Calculated properties

Calculations on BiGaTe3 [R3m, No. 160] with PET-OMAD-S (machine-learned potential) yield a minimum optical phonon frequency ω_min at the Γ point (imaginary modes negative) of 48.82 cm^-1.

Calculations on NiPtIn3 [P2/m] with PET-OMat-S (machine-learned potential) yield a minimum optical phonon frequency ω_min at the Γ point (imaginary modes negative) of 56.22 cm^-1.

Calculations on VMnIrRh [Pmmm, No. 47] with LDA yield a minimum optical phonon frequency ω_min at the Γ point (imaginary modes negative) of 123.9 cm^-1.

Calculations on Pb2ZnSeTe2 [I4/mmm, No. 139] with PBEsol yield a minimum optical phonon frequency ω_min at the Γ point (imaginary modes negative) of -118.1 cm^-1.

With rVV10, we obtain for C10H20MgO12 [P-1, No. 2] (at 1 GPa) a minimum optical phonon frequency ω_min at the Γ point (imaginary modes negative) of 64.29 cm^-1.

With CHGNet 0.3.0+D3(BJ) (machine-learned potential), we obtain for C14H4S12 [P-1, No. 2] (at 2 GPa) a minimum optical phonon frequency ω_min at the Γ point (imaginary modes negative) of 27.15 cm^-1.

With r2SCAN, we obtain for AlSb (aluminum antimonide) [Cmcm, No. 63] (remark: doubtful: it relaxed to a cell whose proportions differ from the given one's by over 8%) a minimum optical phonon frequency ω_min at the Γ point (imaginary modes negative) of 72.64 cm^-1.

With PET-OMat-S (machine-learned potential), we obtain for MgPt2 [Pnma, No. 62] a minimum optical phonon frequency ω_min at the Γ point (imaginary modes negative) of 58.28 cm^-1.

With PET-OMat-S (machine-learned potential), we obtain for ZrLiGe [I4/mmm, No. 139] a minimum optical phonon frequency ω_min at the Γ point (imaginary modes negative) of 84.10 cm^-1.

With LDA, we obtain for Rb2MnI4 [I4/mmm, No. 139] (remark: not the ground state) a minimum optical phonon frequency ω_min at the Γ point (imaginary modes negative) of 29.75 cm^-1.

Calculations on Ca4ZnPb2 [R-3m, No. 166] with PBEsol yield a minimum optical phonon frequency ω_min at the Γ point (imaginary modes negative) of 52.02 cm^-1.

Calculations on ScPb2NbO6 [Amm2, No. 38] with MACE-MPA-0 (machine-learned potential) yield a minimum optical phonon frequency ω_min at the Γ point (imaginary modes negative) of 42.49 cm^-1.